Y$_5$Ru$_4$Ni [P4/mmm, No. 123] / MACE-MPA-0 (machine-learned potential) / formation energy -0.32 eV/atom
MgNiSi [P4/nmm, No. 129] / DFT-LDA (remark: doubtful: it includes the strain energy of another functional's geometry) / formation energy -0.45 eV/atom
GaAlSSe2 [Cc] / PBEsol+D3(BJ) (remark: doubtful: it includes the strain energy of another functional's geometry) / formation energy -0.75 eV/atom
Ti$_4$Rh$_8$Ni$_3$Pd [I4/mmm, No. 139] / PET-OMat-S (machine-learned potential) / formation energy -0.59 eV/atom
Mg$_4$Cd$_3$Hg$_3$S$_2$Se$_8$ [Pm, No. 6] / PET-MAD-S 1.6 (machine-learned potential) / formation energy -0.91 eV/atom
Hf$_3$ZrC$_2$Sn$_2$ [P3m1, No. 156] / GGA-PBEsol / formation energy -0.86 eV/atom
Ca$_6$Sn$_2$O [Fm$\bar{3}$m, No. 225] / GGA-PBEsol / formation energy -1.15 eV/atom
Ca3Au2AgIn3 [P-62m] / PET-OMat-S (machine-learned potential) / formation energy -0.60 eV/atom
HfTi$_3$Ta$_4$Cr$_4$ [P2/m, No. 10] / GGA-PBEsol / formation energy 0.04 eV/atom
ordered HgS$_{0.75}$Te$_{0.25}$ [Pmn2$_1$, No. 31] / AM05 (remark: doubtful: it includes the strain energy of another functional's geometry) / formation energy -0.13 eV/atom
Pb$_2$Ge$_5$Se$_5$Te$_2$ [Imm2, No. 44] / SCAN+rVV10 (remark: doubtful: it includes the strain energy of another functional's geometry) / formation energy -0.20 eV/atom
Zr5Ru4Cu [P4/mmm] / HSE06 hybrid DFT (remark: doubtful: it includes the strain energy of another functional's geometry) / formation energy -0.72 eV/atom